First-principles data

Formula & Symmetry & Case & Theory & Remark & Result & measured \\
\hline
15R-SiC & - & C-site B (site 2 of 5), 1 out of 20 & PBE+D4 & doubtful: it includes the strain energy of another functional's geometry & energy of substitution 2.1 eV & - \\
rhombohedral Sb$_2$Se$_3$ & No. 166 & - & SevenNet-l3i5+D3(BJ) (machine-learned potential) & - & formation energy -0.3 eV per atom & Sb2Se3 (phase not stated): formation enthalpy = -133 kJ/mol (298.15 K, derived from enthalpy of mixing at 935 K, liquid mixing calorimetry) \\
wurtzite MgS & - & (10$\bar{1}$0) surface, film 7.0 angstroms in thickness & DFT (r2SCAN) & - & E$_{vac}$ − E$_{VBM}$ 6.7 eV & - \\
VS$_2$ & No. 164 & - & LDA (VWN) & - & near-Fermi-level density of states (DOS, window half-width ≈ 0.2 eV) 0.683 states/eV per atom; avg. Fermi velocity v$_F$ 3.444 10⁵ m/s & - \\
NaH$_3$SO$_5$ & No. 9 & - & DFT (r2SCAN) & - & bulk modulus K 28 GPa & - \\
LiHg3 & P63/mmc & - & DFT-PBEsol & - & cell volume per atom 20 Å3/atom & - \\
ZrHfO$_4$ & No. 31 & - & DFT (r2SCAN) & - & a-axis lattice constant 3.233 Å; lattice parameter b 9.688 Å; c-axis lattice parameter 4.845 Å & - \\
TaHfO$_4$ & No. 166 & - & PW91 & doubtful: it includes the strain energy of another functional's geometry & formation energy -3.0 eV per atom & - \\
NiRu & No. 123 & (110) surface, film 16.5 angstroms in thickness & PW91 & - & calculated E$_g$ 0.0 eV & - \\
CuNiCo & No. 156 & neutral antisite Cu on the Co sublattice, 27-site supercell, all Δμ = 0 relative to the elemental phases & DFT (LDA) & - & defect formation enthalpy ΔH$_f$ 0.1 eV & - \\
As4S3Se3 & - & neutral S vacancy (site 2 of 3) in a sheet, 30-atom cell & RPBE+D3 & doubtful & E$_{vac}$ − E$_{VBM}$ 5.0 eV & - \\
YNaS$_2$ & No. 166 & (11$\bar{2}$0) surface, film 8.0 angstroms in thickness & DFT (r2SCAN) & - & E$_{vac}$ − E$_{VBM}$ 5.2 eV & - \\
MgTlCl$_3$ & No. 194 & - & DFT-PBEsol & - & cell volume per atom 25 Å3/atom & - \\
Hf$_2$O$_2$STe & No. 4 & - & MACE-MPA-0 (machine-learned potential) & - & formation energy -2.3 eV per atom & - \\
ZnCdO$_2$ & No. 160 & (11$\bar{2}$0) surface, film 5.1 angstroms in thickness & PET-OMat-S (machine-learned potential) & - & surface formation energy 0.7 J m-2 & - \\
theta-Al$_2$O$_3$ & - & (100) surface, film 5.8 angstroms in thickness & DFT (r2SCAN) & doubtful: it includes the strain energy of another functional's geometry & surface formation energy 0.8 J m-2 & Al2O3 (phase not stated): mean surface energy = 0.905 J/m² (face) \\
GeSi3 & P3m1 & - & DFT-PBEsol & - & a-axis lattice constant 3.865 Å; c-axis lattice parameter 25.50 Å & - \\
PdCoGeSi & No. 4 & (001) surface, film 9.4 angstroms in thickness & DFT-PBE & doubtful: it includes the strain energy of another functional's geometry & surface formation energy 0.7 J m-2 & - \\
AlGa$_3$N$_3$P & No. 8 & (010) surface, film 8.3 angstroms in thickness & PET-OMat-S (machine-learned potential) & - & surface formation energy 0.8 J m-2 & - \\
GaAlScLaO$_6$ & No. 146 & - & DFT (r2SCAN) & - & E$_{mix}$ (ref. LaAl$_2$GaO$_6$ and LaSc$_2$GaO$_6$, both R3) -41.52 meV/atom & - \\
IrAg$_3$ & No. 221 & - & LAK & - & cell volume per atom 18 Å3/atom & - \\
pyrochlore Ta$_2$Pb$_2$O$_7$ & - & O-site N (4-fold site), 1 out of 28 & DFT-PBE & - & a-axis lattice constant 10.81 Å; average nearest-neighbor distance at the 4-coordinate dopant site 2.308 Å; change in cell volume per atom -0.114 % & - \\
GaInSb$_2$ & No. 156 & - & PET-OMAD-S (machine-learned potential) & - & cell volume per atom 32 Å3/atom & - \\
NbTi3Si4 & Pmmm & neutral Si vacancy (site 2 of 2), 32-atom cell & DFT (LDA) & - & near-Fermi-level density of states (DOS, window half-width ≈ 0.4 eV) 0.640 states/eV per atom & - \\